{"formula": "amorphous InGaZnO4", "case": "O atom (neighbours Ga at 1.93 Å (which has 4 O), In at 2.16 Å (5 O), In at 2.17 Å (6 O), In at 2.34 Å (6 O); 2.5 Å from the defect) at an O vacancy (charge 0; the missing O was bonded to 3 In and 1 Ga; nearest metals In at 1.8 Å, In at 2.0 Å, In at 2.2 Å, Ga at 2.4 Å and Ga at 3.3 Å)", "xc": "HSE06 ΔSCF on r2SCAN geometries", "remark": "not checked against measurements; a learned potential made the glass", "E_B(O 1s) − ⟨E_B(O 1s, defect-free film)⟩ [eV]": 0.11}